{"compound": "amorphous InGaZnO4 of low density (5.24 g/cm³)", "system": "O vacancy holding one H (charge 0; as H on metal; the missing O was bonded to 2 In and 1 Ga; nearest metals Ga at 2.0 Å, In at 2.3 Å, In at 2.9 Å, Ga at 3.0 Å and In at 3.5 Å)", "method": "r²SCAN", "remark": "not checked against measurements; a learned potential made the glass; it may ionize in a larger cell; this form is never the stable one in HSE06", "standard deviation of the whole ESR pattern from In, Ga and H hyperfine splittings [mT]": 460.5, "standard deviation of the whole ESR pattern from In, Ga and H hyperfine splittings (without the nucleus that adds most) [mT]": 48.3, "participation ratio of the spin (as a share of a cell of about 170 atoms)": 0.041}